DFT results

hexagonal lanthanum sesquioxide (No. 164), Fe-on-La substitution, net magnetization 4 μB (q = -1), 3 μB (q = -2)
functional: HSE
remark: it has rearranged away from the named sites; one vibration describes it poorly; such values missed their lab check
Huang Rhys factor (charge -1, from the geometry of charge -2): 41
effective phonon energy (charge -1, along the -1/-2 configuration coordinate): 38 meV
effective phonon energy (charge -2, along the -1/-2 configuration coordinate): 19 meV

substrate-free ZrO2 film with a thickness of 6 cation layers, cut parallel to the (100) plane of the polar Pca21 crystal, P ∥ c, 3 H2O(ads) per face, 26 Å² cell
functional: LDA on r²SCAN+rVV10 geometries
remark: the same calculation in r2SCAN+rVV10 missed its lab check; the bare film is only metastable
energy change from the bare film (per H2O taken up, negative if favorable): -1.486 eV